orthorhombic TaNbO5 (Pmm2), (001) plane strained biaxially by +1%; DFT-PBEsol; hole mass (harmonic mean over directions): 1.901 m_e